Simulation summary

a free-standing (101) film of 8 cation layers cut from tetragonal (P42/nmc) HfO2, indexed on a 3.6 × 3.6 × 5.2 Å cell, with 4 × (O replaced by 2 F) on each face per 45 Å² cell; r2SCAN on r2SCAN+rVV10 geometries (remark: not checked against measurements; it may have no barrier to the lower form; only metastable); energy with respect to the bulk monoclinic (P21/c) phase and isolated HF and H2O molecules at 0 K: -58.8 meV per cation; unsigned vacuum potential jump ΔV_vac between opposite faces: 0.04 eV